DFT results

| Formula | Space group | Case | experiment | Theory | Result |
|---|---|---|---|---|---|
| Ca4Bi4WO13 | #83 | - | - | r2SCAN+rVV10 | shear modulus 14 GPa; Young's modulus 38 GPa |
| C49 hafnium disilicide | - | (010) facet | HfSi2 (Cmcm): work function 4.51 eV (298 K) | DFT-r2SCAN | work function 4.2 eV |
| Nb2CSe2 | R-3m | - | - | DFT-r2SCAN | volume 18 Å³ per atom |
| GeSbSe2Br | R-3m | (0001) surface | - | r2SCAN+rVV10 | ionization energy 5.8 eV |
| CsSc12Ga6Te12 | #189 | - | - | r2SCAN+rVV10 | mean surface energy of the equilibrium shape 0.41 J/m²; share of the equilibrium shape on its main form of face 65 %; flatness of the equilibrium shape 3.57; elongation of the equilibrium shape 1; sphericity of the equilibrium shape 0.71; formation energy of a 5 nm particle -1.058 eV per atom |
| CuPS | #60 | - | - | an optimally tuned hybrid (PBE-based) | tuned share of exact exchange at short range 24.6 %; spread of the Wannier function that it's tuned on 0.66 Å² |
| K2CuSc5Ta2W6O32 | #3 | - | - | DFT-r2SCAN | magnetic moment 0.0 μB per atom |
| Ruddlesden–Popper Cs2SnI2Cl2 | #139 | H at an interstitial site (H_{i}) | - | r2SCAN+rVV10, against HSE06's band edges | defect's donor level, below the conduction-band bottom 1.20 eV; defect's acceptor level, above the valence-band top 0.82 eV; defect's deepest level, from the nearer band edge 0.82 eV |
| Ba2PtI2 | #166 | (0001) facet | - | r2SCAN+rVV10 | surface energy 0.1 J/m² |
| aluminum nitride | #184 | - | AlN (P63mc): formation enthalpy -318 kJ/mol, or -1.648 eV/atom (298.15 K) | DFT-r2SCAN | formation energy -1.4 eV per atom |
| Li2FeCrO4 | C2/m | - | - | DFT-HSE06 | formation energy -2.1 eV per atom |
| Pd2CuAg | R-3m | (10-14) surface | - | r2SCAN+rVV10 | work function 5.0 eV |